{"formula": "Hf substituting for one Si atom 0.6 Å below the Si-terminated (10-11) surface of MoSi2 in its hexagonal form", "xc": "r2SCAN+rVV10 on rescaled rev-vdW-DF2 geometries", "remark": "the same calculation in rev-vdW-DF2 missed its lab check on pure metals", "substitution energy of Hf for Si relative to bulk Hf and bulk Si [eV]": -0.29, "energy change on moving the impurity to this site from an equivalent site 4.5 Å below the surface [eV]": -1.72}
{"formula": "Y_Nb in a-Ni60Nb40", "case": "averaged over sites", "xc": "r2SCAN", "remark": "not checked against measurements; a learned potential made the glass; only 2 sites gave a value", "formation energy of the substitutional atom, bulk Y and Nb references [eV]": 0.40}
{"formula": "W substituted for a single top-layer Si atom at the Si/Ti-terminated (131) face of C54-structured TiSi2", "case": "c > b > a cell setting", "xc": "rev-vdW-DF2", "remark": "this method missed its lab check on pure metals", "substitution energy of W for Si relative to bulk W and bulk Si [eV]": 2.25, "energy change on moving the impurity to this site from an equivalent site 4.6 Å below the surface [eV]": 0.26}
{"formula": "V substituting for W in amorphous Ru46W28N26", "case": "averaged over sites", "xc": "PBEsol on r2SCAN geometries", "remark": "not checked against measurements; a learned potential made the glass; only 2 sites gave a value", "formation energy of the substitutional atom, bulk V and W references [eV]": -0.90}
{"formula": "Hf on W's site in amorphous W4N", "case": "mean over sites", "xc": "PBEsol on r2SCAN geometries", "remark": "not checked against measurements; a learned potential made the glass", "formation energy of the substitutional atom, bulk Hf and W references [eV]": -0.33}
{"formula": "La_Ti in a-TiSi", "case": "averaged over sites", "xc": "RPBE on r2SCAN geometries", "remark": "not checked against measurements; a learned potential made the glass", "formation energy of the substitutional atom, bulk La and Ti references [eV]": 1.37}
{"formula": "Sb substituting for one Sc atom at a depth of 4.8 Å in Sc-terminated ScSi(010)", "case": "axes c < a < b", "xc": "BEEF-vdW on rescaled rev-vdW-DF2 geometries", "remark": "the same calculation in rev-vdW-DF2 missed its lab check on pure metals", "Sb-on-Sc defect formation energy E_f (chemical potentials: gas-phase SbH3 − 3/2 H2 for Sb, elemental solid for Sc) [eV]": 1.97}
{"formula": "Re_Ti in a-Ti42Si8N50", "case": "averaged over sites", "xc": "PBEsol on r2SCAN geometries", "remark": "not checked against measurements; a learned potential made the glass", "formation energy of the substitutional atom, bulk Re and Ti references [eV]": 3.06}
{"formula": "V substituting for W in amorphous W64B20N16", "case": "averaged over sites", "xc": "r2SCAN", "remark": "not checked against measurements; a learned potential made the glass", "formation energy of the substitutional atom, bulk V and W references [eV]": -0.97}
{"formula": "Pt_W in a-W36Si14N50", "case": "averaged over sites", "xc": "PBEsol on r2SCAN geometries", "remark": "not checked against measurements; a learned potential made the glass; the glass settled further at some sites", "formation energy of the substitutional atom, bulk Pt and W references [eV]": 0.31}
{"formula": "Mg in place of one Si atom 5.0 Å below the Si/Ti-terminated TiSi(210) surface", "case": "axes b < c < a", "xc": "r2SCAN+rVV10 on rescaled rev-vdW-DF2 geometries", "remark": "the same calculation in rev-vdW-DF2 missed its lab check on pure metals", "substitution energy of Mg for Si relative to bulk Mg and bulk Si [eV]": 2.79}
{"formula": "Bi_Ta in a-Ta50Si20N30", "case": "averaged over sites", "xc": "RPBE on r2SCAN geometries", "remark": "not checked against measurements; a learned potential made the glass", "formation energy of the substitutional atom, bulk Bi and Ta references [eV]": 3.52}
{"formula": "Mo_Si in Ti5Si3(0001) (top surface layer, Si/Ti-terminated)", "xc": "r2SCAN+rVV10 on rescaled rev-vdW-DF2 geometries", "remark": "the same calculation in rev-vdW-DF2 missed its lab check on pure metals; the slab may have a lower magnetic state", "substitution energy of Mo for Si relative to bulk Mo and bulk Si [eV]": 2.70, "energy change on moving the impurity to this site from an equivalent site 5.1 Å below the surface [eV]": -0.43}
{"formula": "Pd_Ir in IrAl(110) (Al/Ir-terminated, site depth 4.4 Å)", "xc": "r2SCAN+rVV10 on rescaled rev-vdW-DF2 geometries", "remark": "the same calculation in rev-vdW-DF2 missed its lab check on pure metals", "substitution energy of Pd for Ir relative to bulk Pd and bulk Ir [eV]": 0.59}
{"formula": "scandium incorporated substitutionally at one lattice site 2.0 Å into ferromagnetic nickel from its (111) surface", "xc": "r2SCAN+rVV10 on rescaled rev-vdW-DF2 geometries", "remark": "the same calculation in rev-vdW-DF2 missed its lab check on pure metals", "E_f(Sc_Ni) vs. solid Sc and FM bulk Ni [eV]": -0.84, "energy change on moving the impurity to this site from an equivalent site 4.0 Å below the surface [eV]": -0.25}
{"formula": "Zr in place of one Ta atom in the top plane of the Ta(110) surface", "xc": "RPBE on rescaled rev-vdW-DF2 geometries", "remark": "the same calculation in rev-vdW-DF2 missed its lab check on pure metals", "substitution energy of Zr for Ta relative to bulk Zr and bulk Ta [eV]": -0.38, "energy change on moving the impurity to this site from an equivalent site 4.6 Å below the surface [eV]": -0.89}